Task: estimate the PBEsol result for Mg$_3$Hf$_2$TiN$_6$ (C2/m, No. 12) (remark: doubtful).
Answer: electron effective mass 0.40 m_e

Q: What does r2SCAN give for HfTiTa$_2$Cr$_2$ (C2/m, No. 12)?
A: The density is 11.87 g/cm³, the mean distance to the nearest neighbour is 2.659 Å, the mean distance from Ti to its 12 nearest neighbours is 2.802 Å and the mean distance from Hf to its 12 nearest neighbours is 2.805 Å.

Task: estimate the r2SCAN result for BaRhPt$_2$Ga$_4$ (R$\bar{3}$m, No. 166).
Answer: volume 19 Å³/atom

Q: What does PET-OMat-S (machine-learned potential) give for the (0 0 1) surface of TiCo (Cmcm, No. 63) (film thickness 7.9 Å)?
A: The surface energy is 2.0 J/m2.